Computed values

Compound; Symmetry; System; Functional; Remark; Result
TaIrGe; P-6m2; with the lattice vectors of HfIrGe; r2SCAN; -; "average DOS within approximately ±0.2 eV of the Fermi level 0.240 states/eV per atom; avg. Fermi velocity v_F 4.124 10⁵ m/s; polarization-averaged intraband plasma energy 2.732 eV; ħω_p,ab 2.670 eV; intraband plasma frequency ω_p (E ∥ c) 2.854 eV; direction-averaged resistivity scaling figure of merit (ρ_0λ) 35.32 10⁻¹⁶ Ω m²"
TbFe2B2; I4/mmm; -; r2SCAN; "doubtful: it relaxed to a cell whose proportions differ from the given one's by over 8%; without LO-TO splitting"; highest optical phonon frequency at Γ 536 cm^-1
pyrochlore Lu2Zr2O7; -; -; HSE06+BSE; -; index of refraction at 589 nm (excitons included) 2.109
Sn5GeSi3C3; Cm; -; PBEsol; -; average DOS within approximately ±0.4 eV of the Fermi level 0.137 states/eV per atom